Q: What does PET-MAD-S 1.6 (machine-learned potential) give for a neutral Nb vacancy in Nb3Bi (space group Pm-3n) (32-atom cell, Bi-rich)?
A: The energy of formation is 1.89 eV.

Task: estimate the DFT-HSE06 result for the (100) CaPd2SiP surface (space group I4mm, No. 107) (8.2 Å film).
Answer: work function φ 4.16 eV

Task: estimate the DFT (LDA) result for a neutral Cl vacancy in tetragonal BiOCl (space group P4/nmm) (24-atom cell) (remark: doubtful: the moment doesn't fit the electron count, so bands are partly filled on this k-mesh).
Answer: net spin magnetization integrated over the cell 0.679 μB and maximum atom-resolved spin moment 0.027 μB

Q: What does N12 give for Hf5ZrS3 (space group R3, No. 146)?
A: The DOS near E_F (about ±0.4 eV) is 0.362 states/eV per atom and the Zr2S–Hf2S mixing energy (P-3m1 endmembers as reference) is 0.788 meV per atom.

Q: What does DFT-PBEsol give for Ag3AlGa2S6 (space group P31m, No. 157)?
A: The isotropic aggregate V_S is 2.428 km/s and the Debye temperature from elastic constants is 308.1 K.

Task: estimate the DFT-r2SCAN result for the (110) BaVSn2F8 surface (space group P-1, No. 2) (10.4 Å film).
Answer: mean nearest-neighbor separation 2.115 Å, slab thickness between the outermost nuclei 9.584 Å and shortest interatomic distance d_min 1.911 Å

Task: estimate the PET-OMat-S (machine-learned potential) result for vanadium replacing tin in NiAs-type PtSn (1 in 16).
Answer: ΔE_sub 1.62 eV

Task: estimate the DFT-PBEsol result for the neutral N_i defect in ordered PdGa0.25Al0.75 (space group R3, No. 146) (32-atom cell, from the pure elements) (remark: doubtful).
Answer: energy of formation 2.01 eV

Task: estimate the SevenNet-0 (machine-learned potential) result for CaCu2Al (space group R3m, No. 160) (remark: without LO-TO splitting).
Answer: highest-frequency Γ mode without LO–TO splitting 299 cm^-1

Task: estimate the DFT-r2SCAN result for the (100) Au8Al surface (space group C2/m, No. 12) (4.4 Å film).
Answer: work function φ 4.88 eV

Task: estimate the HSE06+D3 result for a sheet of TaOI2 (space group C2/m) (2 layers).
Answer: calculated E_g (direct) 1.937 eV

Task: estimate the LAK result for the neutral Ta_Mo defect in Ta2MoN3 (space group P-62m, No. 189) (36-atom cell, from the pure elements) (remark: doubtful: it includes the strain energy of another functional's geometry).
Answer: energy of formation -2.21 eV